free-standing slab model of the anatase (I41/amd) TiO2 (100) surface containing 8 cation layers, 2×1 supercell, 2 H2O adsorbed on each surface per 72 Å² cell by r2SCAN on r2SCAN+rVV10 geometries (remark: not checked against measurements; these methods wrongly put other TiO2 phases below rutile) => energy relative to the bulk rutile (P42/mnm) phase and free H2O at 0 K 63.2 meV per cation, energy of the crystal that it was cut from relative to the bulk rutile (P42/mnm) phase -42.5 meV per cation